compound	system	method	remark	reaction energy of the ligand's uptake [eV]
F-covered monoclinic HfO2(-111), 18.3 F atoms/nm²	reaction HfBr3* + F* + HBr(g) → HfBr4* + HF(g) at a top Hf atom (originally bonded to 6 F; already out on the surface, 6.3 Å from its lattice site), with surface reconstruction, 1.31 nm² surface cell	rev-vdW-DF2//r²SCAN+rVV10	not checked against measurements; a state may be metastable; the surface has many rebuilt forms, and lower ones may exist; the surface is metastable, as it has a lower form	0.52
six-coordinated surface site of GaF3(01-12)	reaction Ga(OCH3)2* + F* + CH3OH(g) → Ga(OCH3)3* + HF(g) at a top Ga atom (originally bonded to 6 F), 2.01 nm² supercell	r²SCAN+rVV10	not checked against measurements; a state may be metastable	0.36